Simulation summary

Q: What does r2SCAN+rVV10//rev-vdW-DF2 give for the reaction Ru(Me-amd)2(CO)2* + O* → Ru(Me-amd)(CO)2* + CH3NC(CH3)(O)NCH3* on Ru(10-15) (Me-amd: N,N'-dimethylacetamidinate) (remark: the same calculation in rev-vdW-DF2 missed its lab check; a much lower path may exist; only an estimate, as no saddle converged; further bonds break past the saddle)?
A: The energy barrier measured from the isolated adsorbed reactants is 2.74 eV.